DFT results

1. NiRh₃Ge₄ (Pm): DFT-r2SCAN elastic constant (C46) -3.2 GPa
2. La3Ce2UN6 (C2/m): DFT-r2SCAN formation energy -1.6 eV/atom
3. Cd₂PbAs₂ (P3̄m1): r²SCAN+rVV10 field gradient Vzz (Cd) 2.18 ×10²¹ V/m², field gradient's asymmetry (Cd) 0.00, field gradient Vzz (Pb) 4.28 ×10²¹ V/m², field gradient's asymmetry (Pb) 0.00, field gradient Vzz (As) -0.05 ×10²¹ V/m², field gradient's asymmetry (As) 0.00
4. cubic double perovskite Sr₂InSbO₆: DFT-r2SCAN electrons per atom (filled shells, Sb 5p) 1.0, band centre from the valence band top (filled shells, Sb 5p) -4.42 eV, electrons per atom (filled shells, O 2p) 5.2, band centre from the valence band top (filled shells, O 2p) -1.89 eV